Compound & Space group & System & Theory & Remark & Result \\
\hline
Al$_{2}$SiTe & I$\bar{4}$2d & substitutional Ce impurity at the Al site & HSE & - & (2+/+) CTL above the VBM 0.26 eV; (2+/+) CTL below the CBM 1.32 eV; (+/0) CTL above the VBM 0.46 eV; (+/0) CTL below the CBM 1.12 eV \\
K3(SeO4)F & I4/mcm & Cl on O's site & r²SCAN with HSE06 band edges & - & ZPL for capture of a valence-band hole (initial charge state -1) 3.41 eV; reorganisation energy λ for hole capture by a centre of charge -1 1.37 eV; average phonon energy ⟨ħω⟩ for hole trapping at a defect of charge -1 39 meV; Huang–Rhys factor (lower bound) for hole capture in the -1 charge state 34.8; classical barrier for nonradiative hole capture in charge state -1 0.76 eV; E$_{em}$ (radiative h⁺ capture, initial charge -1) 2.04 eV \\
Rb$_{6}$InP$_{3}$S$_{14}$ & C2/c & vacancy on the S sublattice, site 8f at 0.04 0.48 0.13 & HSE & further charges may be stable; From another starting structure this defect rearranged the whole cell, so a lower form exists, its energies are upper limits, and its levels may be wrong & (0/2-) CTL above the VBM 2.65 eV; (0/2-) CTL below the CBM 0.41 eV \\
Ca6ZrSe8 & Fm-3m & (210) surface, ending in Se over 2 Ca (out of Ca2ZrSe2), Se, Ca2Se2 (out of Ca4Se2) and Se, from the bulk band edges & HSE & - & IP 5.4 eV \\